First-principles data

Within vdW-DF-cx, a sheet of tetragonal Bi₂Pd (number of layers: 2) is found to have an electronic density of states near the Fermi level (within about 0.2 eV) of 0.483 states/eV per atom. The (110) surface plane of elemental iron [Im3̄m, no. 229] (thickness t = 13.6 Å) was studied in GGA-PBEsol, where its electronic density of states near the Fermi level (within about 0.2 eV) equals 0.987 states/eV per atom, its DOS spin polarization near E_F equals 27.42 % and its maximum local spin moment equals 2.419 μB. Within optB88-vdW, a sheet of HfTaSe₄ [C2/m, no. 12] (number of layers: 2) is found to have an electronic density of states near the Fermi level (within about 0.2 eV) of 0.383 states/eV per atom. Sn₃SiC₄ [P4̄3m, no. 215] was studied in optB88-vdW, where its E_f equals 0.66 eV/atom. Within PBE+D3(BJ), an I substitutional on Se (I_Se) (site 2 of 2) in Pd₂Te₂SeS [P3m1, no. 156] (1/6 substitution) is found to have a lattice parameter a of 3.885 Å, a unit cell dimension c of 19.40 Å, a ⟨d_NN⟩ (dopant site, 3-fold coordination) of 2.726 Å and a relative change in volume per atom of 1.949 %. Within GGA-PBE, HfSn₅C₆ [P31m, no. 157] is found to have a cell volume per atom of 16.4 Å3/atom. Zn₃In₂O₆ [R3m, no. 160] was studied in PBE+D3(BJ), where its theoretical largest gap near E_F equals 0.678 eV and its theoretical occupied-unoccupied gap equals 0.678 eV. Experiment gives Zn3In2O6 (lamellar, wurtzite-type ZnO slabs interspersed with InO3 lamella, R-3m) a band gap of 2.6 eV. The (001) surface plane of digallium tetrachloride [Pnna, no. 52] (thickness t = 4.7 Å) was studied in HSE06@PBE, where its theoretical minimum direct band gap equals 5.201 eV. Within GGA-PBE, a Zr substitutional on Sc (Zr_Sc) in ScCd₃ [P6₃/mmc, no. 194] (1/6 substitution) is found to have a lattice parameter a of 6.385 Å, a unit cell dimension c of 4.907 Å, a ⟨d_NN⟩ (dopant site, 12-fold coordination) of 3.132 Å and a relative change in volume per atom of -0.294 %. A Pb substitutional on Sb (Pb_Sb) in a sheet of SbNbSe₄ (doped with 16.7% lead, biaxially strained in-plane by +3%) was studied in GGA-PBE, where its workfunction equals 5.47 eV. A sheet of SnScSbTe₄ was studied in HSE (remark: doubtful: the step to a band edge, which was taken from another method's bands, may not hold here), where its theoretical largest gap near E_F equals 0.659 eV and its theoretical occupied-unoccupied gap equals 0.659 eV. Within optB88-vdW, the (111) surface plane of palladium [Fm3̄m, no. 225] (thickness t = 9.1 Å) is found to have an electronic density of states near the Fermi level (within about 0.2 eV) of 2.301 states/eV per atom.